{"compound": "tetragonal Al6As5Sb", "space_group": "P-4m2", "system": "under 2 GPa pressure", "method": "r²SCAN", "remark": "without LO-TO splitting", "highest-frequency Γ mode without LO–TO splitting [1/cm]": 396}
{"compound": "monoclinic Ca2Co2Ge2C", "space_group": "C2/m", "method": "PET-OMat-S (machine-learned potential)", "remark": "without LO-TO splitting", "highest-frequency Γ mode without LO–TO splitting [1/cm]": 905}